formula	system	functional	remark	result
a free-standing (111) film of 5 cation layers cut from cubic P-43m HfO2	with 2 H2O taken up on each face per 44 Å² cell	r2SCAN on r2SCAN+rVV10 geometries	the same calculation in r2SCAN+rVV10 missed its lab check; the film left that phase as it relaxed, and what it became depends on the search; the bare film was held to its symmetry	ΔE per adsorbed H$_2$O with respect to the clean film (negative when adsorption is favored) -1.590 eV
free-standing Hf$_{0.5}$Zr$_{0.5}$O$_2$ slab (parent phase: polar orthorhombic Pca21, orientation: (010), cation layers: 2)	spontaneous polarization along c, Hf/Zr/Hf/Zr plane sequence, top and bottom surfaces each with 2 H$_2$O added per 27 Å²	HSE06 on r2SCAN+rVV10 geometries	the same calculation in r2SCAN+rVV10 missed its lab check; rough, as the bare film leaves this phase	ΔE per adsorbed H$_2$O with respect to the clean film (negative when adsorption is favored) -1.332 eV
a free-standing (011) film of 8 cation layers cut from polar orthorhombic (Pca21) ZrO2	polar axis c, with 1 × (O added as a peroxide) on each face per 38 Å² cell, faces named by its polarization as cut	HSE06 on r2SCAN+rVV10 geometries	not checked against measurements; the film left that phase as it relaxed, and what it became depends on the search; rough, as the bare film leaves this phase	adsorption energy per O atom as peroxide, relative to the bare film and O$_2$ (negative if favorable) 0.281 eV